With HISS, we obtain for interstitial O near the interface of amorphous HfO2 on amorphous In2O3 (5.0 Å into the amorphous In2O3 from interface 2, bonded to 2 In + 1 O at charge +2, bonded to 3 In at charge -2) (remark: one site in one model; a metastable level in HSE06; the glass itself may hold the carrier; the defect moves or rebonds away from this site; its depth differs with its charge; the same calculation in HSE06 missed its lab check) an ε(+2/+1) − E_VBM, a-In2O3 of 2.40 eV.
Calculations on an O atom (bonded to 2 Ga and 1 Zn; 3.89 Å from the defect) at interstitial H (charge -1; as H on metal; nearest metals Ga at 1.6 Å, Zn at 2.3 Å, Zn at 2.4 Å, Ga at 2.7 Å and Zn at 3.1 Å) in amorphous In-Ga-Zn oxide (In:Ga:Zn = 1:3:2) with HSE06 on r2SCAN geometries (remark: such values missed their lab check; a learned potential made the glass; usually not the lowest form at this charge) yield a ¹⁷O QCC (C_Q) of 4.75 MHz.
With LC-ωPBE-D3(BJ)/SMD//B3LYP-D4, we obtain for the Ga-N bond cleavage of cluster Ga(OH)2(H2O)-NHGa(OH)2(H2O) (modelling GaN) by aqueous oxalic acid (with 3 extra explicit water molecules and 1 M etchant, route where the new group first attaches to the metal) (remark: this method missed its lab check; the change with temperature is unreliable; rough, as its top isn't a saddle; the metal has fewer neighbors than in many solids, so may react far more easily than its film; the metal may hold too few waters; ωB97M-V's barriers on metals are below measured ones; forms with a further bridge, which can be much lower, were left out) a log₁₀(k_TST/s⁻¹) per bond (80 °C, [etchant] = 1 M) of 1.1.
Calculations on near-surface diffusion of atomic Cl into the Mo(111) slab (1.9 Cl nm⁻², incorporation from the most stable surface site into the most stable subsurface site (2.15–4.3 Å deep)) with BEEF-vdW on rescaled rev-vdW-DF2 geometries (remark: not checked against measurements; the saddle leads to a state with a displaced host atom) yield a zero-point-exclusive overall barrier height of 8.69 eV.
Calculations on an added bromine atom in amorphous Ta2N (in one cell, at the highest saddle of the easiest endless path, with nearby atoms Ta 2.53, Ta 2.59, Ta 2.61, Ta 2.64, Ta 2.72, Ta 2.78, Ta 2.84 Å away, without zero-point energy) with PBEsol on rescaled r2SCAN geometries (remark: not checked against measurements; a cell of the glass isn't fully settled; the settled glass's own saddles weren't calculated, which makes the barrier unsure; a most stable site has a host atom moved to another place, and a lower one may have been missed; for H in metallic glasses such barriers are mostly above the measured ones; a learned potential made the glass) yield an activation energy for diffusion of 3.20 eV.
With RPBE//r2SCAN+rVV10, we obtain for the reaction Ti(NMe2)3* → Ti(NMe2)2* + NMe2* (further dissociation; following Ti(NMe2)4 → Ti(NMe2)3* + NMe2*; the grafted Ti is bonded to three Co of the surface) on bare Co(0001) (0.84 nm² cell) (remark: not checked against measurements) an activation energy of 1.65 eV and a barrier for the reverse reaction of 0.25 eV.
With HSE06, we obtain for the (N(O) + Ti(Hf)) complex in monoclinic HfO2 (P21/c) (S = 1/2 center of charge +2 and roughly C1 symmetry, on the O site coordinated by 3 Hf at 2.08 Å on average) a spin population summed over all Hf atoms of 0.01 electrons, a spin population summed over all N atoms of 0.79 electrons, a spin population summed over all O atoms of 0.23 electrons and a spin population summed over all Ti atoms of -0.04 electrons.
Calculations on the surface reaction Rh(acac)(CO)2* → Rh(CH3C(O)CHC(CH2)O)(CO)2* + H* on the Rh(111) surface carrying 5.1 preadsorbed C2H5 per square nanometre (1.57 nm² cell, acac: acetylacetonate) with harmonic transition-state theory on optB88-vdW//rev-vdW-DF2 (remark: the same calculation in rev-vdW-DF2 missed its lab check on clean surfaces' barriers; the barrier may be too high, as the path starts above the reactants' lowest state; may be too fast, as any rise to the separated fragments isn't counted) yield a log10 kf(200 °C) in s⁻¹ of -12.3, a log10 kf(300 °C) in s⁻¹ of -8.0, a log10 kf(400 °C) in s⁻¹ of -5.0 and a log10 of the reactive sticking probability at 300 °C, assuming no blocking by the layer of -13.5.
With PBEsol on HSE06 geometries, we obtain for the (Ca(Al) + V(O)) complex in α-Al2O3 (charge +2, spin 1/2, about C1 symmetry, nucleus: O with 4 Al at 1.87 to 2.01 Å, 2.52 Å from the atom with the most spin) an isotropic ¹⁷O HFCC of -8.77 MHz, a ¹⁷O anisotropic hfi parameter (A∥ − a)/2 of -21.7 MHz, a ¹⁷O nuclear quadrupole coupling e²Qq/h of -1.03 MHz and a net spin within the atom's Voronoi cell of 0.134 electrons.
With r2SCAN+rVV10, we obtain for the reaction O-WF5* + H2Se → O-WF4(SeH)* + HF (co-reactant's ligand exchange; following O-H* + WF6 → O-WF5* + HF; the grafted W is bonded to one O of the surface) on (101) surface of α-cristobalite SiO2 with 4.9 Q³ silanols per nm² (computational cell spanning 1.63 nm^2) (remark: not checked against measurements) an adsorption energy prior to reaction (negative values indicate binding) of -0.41 eV, a final-state energy with the by-product desorbed, referenced to the isolated reactants of 0.66 eV, a ΔE_rxn (separated reactants → separated products, best site found) of 0.49 eV, an energy change on going from infinitely separated reactants to surface-bound products, before any desorb of 0.10 eV and a desorption energy of the gas-phase product of 0.56 eV.
With r2SCAN with HSE06 band edges, we obtain for a Ni(Al) center in ordered In0.25Al0.75P (P-43m) (ordered compound, μi set to the pure elements) (remark: not checked against measurements) a defect formation energy with EF halfway between the VBM and CBM of 2.25 eV and a most stable charge state with the Fermi level at midgap of -1 e.
Calculations on one N2 molecule in amorphous As2Se3 (at one cell's bottleneck, centred 2.2 Å from the nearest atom of the undisturbed glass, closest contact N to As 2.96 Å) with rev-vdW-DF2 on r2SCAN+rVV10 geometries (remark: not checked against measurements; a learned potential made the glass; a lower path may be missing) yield a permeation energy barrier ΔE_perm (top of the easiest pathway through the glass, with the free gas as zero) of 0.67 eV and a diffusion barrier (highest point on the lowest-barrier path through the glass, relative to the lowest-energy site) of 0.80 eV.
Calculations on a neutral Rh vacancy in RhAl (Pm-3m) (rich limits set by the pure elements or spontaneous vacancies, ignoring other compounds) with RPBE on r2SCAN geometries (remark: not checked against measurements) yield an E_f (Rh-rich) of 1.59 eV and an E_f (Al-rich) of 0.00 eV.
Calculations on the reactant complex of the gas-phase ligand exchange Nb(N(CH3)2)5 + AlH(CH3)2 → NbH(N(CH3)2)4 + Al(N(CH3)2)(CH3)2 (S = 0) with ωB97X-D3(BJ) yield an Al–N distance (bond formed in the reaction) of 1.93 angstrom and a MBO(Al–N) for the bond formed during the reaction of 0.60.
Calculations on the reaction Cr* + 3 F* + 3 Al(CH3)3(g) → Cr vacancy + Cr(CH3)3(g) + 3 AlF(CH3)2(g) at a top Cr atom (originally bonded to 5 F) on five-coordinate site of CrF3(01-12) (in-plane supercell area: 1.27 nm2) with r2SCAN+rVV10 (remark: this method missed its lab check on which materials etch; includes a rearrangement of the surface) yield an overall reaction energy per removed atom of 4.74 eV.
Calculations on a Sc(Al) center in rhombohedral LaAlO3 (N↑ − N↓ equivalent to 1 μB at q = +1 and 0 μB at q = 0) with DD-r2SCAN yield a (0/+) defect level above the top of the valence band of 0.54 eV and a (0/+) defect level below the bottom of the conduction band of 5.70 eV.